Calculated properties

formula	space group	case	method	remark	result
Ag$_2$InAsTe$_4$	#82	P substitutional on As, on 1 of 4 sublattice sites	PBEsol	-	calculated largest energy gap near the Fermi level 0.364 eV; calculated E$_{LUMO}$ − E$_{HOMO}$ 0.364 eV
PdNi4	C2/m	(100) surface, 10.8 Å film	PBEsol	-	mean nearest-neighbor separation 2.408 Å; height difference between the highest and lowest nuclei in the film 9.627 Å; shortest interatomic contact 2.332 Å
TaNiSi	#62	(100) slab, 9.2 Å thin film	PBEsol	-	γ$_{surf}$ 3.2 J/m²
BaLa$_5$Sb$_6$	#12	(010) slab, 20.8 Å thin film	r2SCAN	doubtful: the cells may differ in a second way, such as a distortion that only some of them made, so their differences needn't come from the stated change	DOS near E$_F$ (about ±0.2 eV) 0.261 states/eV per atom
HgZn4SSe4	F222	-	HSE06	-	median of the optical transition energies 6.272 eV
Zn$_3$Al$_5$	#166	-	PBEsol	-	bulk elastic modulus 84 GPa
KIn2ClBr2	I4/mmm	(110) surface, 9.6 Å film	HSE06	-	ionization potential 4.9 eV
Sr4Ti3O10	I4/mmm	Y substituting for Sr (9-fold site), 25% Y	TASK	doubtful	total spin magnetic moment of the cell 0.360 μ_B; maximum site-projected spin moment 0.178 μ_B